Simulation summary

Crystal  Symmetry  System  Functional  Remark  Result
BeP2(001) surface  P41212  film 17.0 angstroms in thickness  LDA  -  EA 4.38 eV
L12 Pt3Sn  Pm-3m  (311) surface, 4.8 Å film  r2SCAN  -  E_surf 1.49 J/m²
BaSbGaS4  P21/m  Br_S center (site 1 of 3), 1/16 substitution  HSE06  -  calculated largest energy gap near the Fermi level 2.357 eV; calculated E_LUMO − E_HOMO 0.000 eV; highest spin moment of any atom 0.173 μ_B
RbNa2TaSe4  I-42m  (100) surface, 15.1 Å film  r2SCAN+D3(BJ)  -  calculated lowest direct bandgap 2.285 eV
CdAt2  R-3m  2D form, 1-layer  PBEsol  -  calculated bandgap energy 1.89 eV
BaPd2P4  I4/mmm  -  PET-OMat-S (machine-learned potential)  -  formation energy -0.67 eV per atom
Y2Co2In  P4/mbm  -  PBEsol  -  V/N 19.1 Å3/atom
Sr2MnPt3Si4  C222  Co substituting for Pt (4-fold site), 1 in 9  vdW-DF2  doubtful: it includes the strain energy of another functional's geometry  energy of substitution 1.15 eV
Ca8Mg2Rh  C2/m  -  r2SCAN-L  doubtful: it includes the strain energy of another functional's geometry  formation energy -0.10 eV per atom
Y6GaAs2(10-10) surface  P-62m  film 13.6 angstroms in thickness  HSE06  -  near-Fermi-level density of states (DOS, window half-width ≈ 0.2 eV) 0.659 states/eV per atom
SnPtGe  F-43m  -  HSE06  -  near-Fermi-level density of states (DOS, window half-width ≈ 0.2 eV) 0.306 states/eV per atom; mean Fermi velocity ⟨v_F⟩ 9.352 10⁵ m/s
Ca2RuSi2(010) surface  C2/m  film 8.5 angstroms in thickness  r2SCAN+rVV10  -  near-Fermi-level density of states (DOS, window half-width ≈ 0.2 eV) 0.442 states/eV per atom
Ag2PbBr4  C2/m  (110) surface, 12.7 Å film  HSE06  -  EA 3.63 eV
SrCaMg8Ge6  I4/mmm  -  PBEsol  -  formation energy -0.39 eV per atom
Sr3Sn4Sb  I4/mcm  neutral V_Sr center (11-fold site), simulation box of 32 atoms  r2SCAN  -  near-Fermi-level density of states (DOS, window half-width ≈ 0.4 eV) 0.377 states/eV per atom
Rb2ThCl2I4  C2/m  neutral V_Th center, simulation box of 36 atoms  DD-PBE0  -  calculated largest energy gap near the Fermi level 3.792 eV; calculated E_LUMO − E_HOMO 3.792 eV
Hf5Ga  Cmmm  -  PBEsol  -  near-Fermi-level density of states (DOS, window half-width ≈ 0.2 eV) 1.008 states/eV per atom; G_VRH 44.18 GPa; polycrystalline Young's modulus (Hill) 117.4 GPa; Poisson's ratio (Hill) 0.329; longitudinal acoustic velocity (polycrystalline average) 3.615 km/s; transverse sound velocity v_t of the polycrystalline aggregate 1.826 km/s
In4GaAlN6  P3  neutral N_i center, simulation box of 36 atoms  r2SCAN  -  displacement d_max of the most displaced host atom 0.594 angstrom
CsY2F7  Cmmm  O substituting for F (site 2 of 3), 1 in 21  HISS  doubtful  calculated largest energy gap near the Fermi level 5.235 eV
BaSnS3(001) surface  Pnma  film 14.5 angstroms in thickness  LDA  -  E_vac − E_VBM 4.61 eV
CoCuAl(100) surface  P21/m  film 7.7 angstroms in thickness  LDA  -  electron work function 4.38 eV
FrRbMnF5  Pmmm  Cl_F center (5-fold site), 1/20 substitution  HSE06  -  calculated largest energy gap near the Fermi level 3.653 eV; calculated E_LUMO − E_HOMO 3.653 eV; net spin magnetic moment per cell 0.000 μ_B; highest spin moment of any atom 3.454 μ_B
MgCdZn6O8  P3m1  neutral V_Zn center (site 1 of 2), simulation box of 32 atoms  r2SCAN  -  net spin magnetic moment per cell 1.939 μ_B; highest spin moment of any atom 0.399 μ_B
BaAu2GaAl  I-4m2  -  r2SCAN+SOC  -  near-Fermi-level density of states (DOS, window half-width ≈ 0.4 eV) 0.489 states/eV per atom
FeRh2S4  I41/amd  Cl_S center, 1/16 substitution  PBEsol  doubtful  length of lattice vector a 6.748 angstrom; c lattice constant 9.535 angstrom; average distance from the impurity site to its closest neighbour 2.136 angstrom; ΔV_atom/V_atom 1.078 %
ScHf4Rh5  P4/mmm  -  PET-MAD-S 1.6 (machine-learned potential)  -  elastic stiffness c44 41.12 GPa; Poisson's ratio (Hill) 0.414; longitudinal acoustic velocity (polycrystalline average) 3.909 km/s; transverse sound velocity v_t of the polycrystalline aggregate 1.495 km/s; Debye temperature from elastic constants 195.3 K
ZrVI6  P-31m  Te_I center, 1/18 substitution  LDA  not the ground state; doubtful: the moment doesn't fit the electron count, so bands are partly filled on this k-mesh  net spin magnetic moment per cell 7.263 μ_B; highest spin moment of any atom 2.603 μ_B
NiZnGeO4  Cmcm  F substituting for O (3-fold site), 12.5% F  r2SCAN  not the ground state  net spin magnetic moment per cell 3.014 μ_B; highest spin moment of any atom 1.688 μ_B
Pt3Ag2  I4/mmm  -  MACE-MPA-0 (machine-learned potential)  -  G_VRH 49.91 GPa; polycrystalline Young's modulus (Hill) 135.4 GPa; elastic stiffness c11 269.4 GPa; elastic stiffness c12 84.22 GPa; elastic stiffness c13 131.0 GPa; elastic stiffness c33 187.1 GPa
Ag3Cu2Al3  P3m1  -  PBEsol  without LO-TO splitting  top zone-centre optical mode 326 cm^-1
LaYAg2(110) surface  P4/mmm  film 7.7 angstroms in thickness  SCAN+rVV10  -  electron work function 3.20 eV
Ta2Ni3Ge(10-10) surface  P63/mmc  film 8.4 angstroms in thickness  HSE06  -  electron work function 4.35 eV